Within HSE06, PbFCl-type strontium fluoride iodide is found to have a theoretical least direct gap of 5.53 eV and a theoretical band gap with spin-orbit coupling of 5.17 eV.

BaMgSi in P63/mmc was studied in r2SCAN, where its theoretical least direct gap equals 0.36 eV.

ordered Cs0.5Rb0.5PaS3 in P4/mmm was studied in HSE06, where its theoretical least direct gap equals 2.11 eV.

cubic Sr2Si in Fm-3m was studied in r2SCAN, where its theoretical least direct gap equals 0.53 eV.

barium thorium oxide (BaThO3) in I4/mcm was studied in HSE06, where its theoretical least direct gap equals 5.08 eV.

Within HSE06, Tl2Sn2S3 in C2/c is found to have a theoretical least direct gap of 1.51 eV.

Ag2GaBS4 in I-4 was studied in r²SCANh, where its theoretical least direct gap equals 2.96 eV, its density equals 4.70 g/cm³ and its energy above competing phases equals 21 meV/atom.

Cs2RbTaS4 in P21/c was studied in HSE06, where its theoretical least direct gap equals 3.90 eV, its theoretical band gap with spin-orbit coupling equals 3.88 eV, its density equals 3.81 g/cm³ and its energy above competing phases equals -2 meV/atom.

Co4I3Br9 in R-3 was studied in HSE06, where its theoretical least direct gap equals 2.23 eV and its theoretical band gap with spin-orbit coupling equals 1.90 eV.

Within PBE+D3, NH4P in P-1 is found to have a theoretical least direct gap of 2.83 eV.

ordered Na0.4Li0.6N3 in P-1 was studied in HSE06, where its theoretical least direct gap equals 5.40 eV.

Within HSE06, BaS2O3 in P21/m is found to have a theoretical least direct gap of 5.25 eV.